DFT results

| Compound | Space group | System | Method | Remark | Change in the relaxed work of separation per Ga atom (its segregation energy from the crystal to the new surface, negative if it embrittles) [eV] | Relative change in the relaxed work of separation (from the pure crystal's) [%] |
|---|---|---|---|---|---|---|
| Ir | Fm-3m | cleavage through a sheet of Ga on Ir sites in the (111) plane, 3.91 Ga per nm² or 1 per 4 primitive cells of the plane, neutral cell, cut between atomic planes 2.22 Å apart | r2SCAN | this method missed its lab check | -0.55 | -6.8 |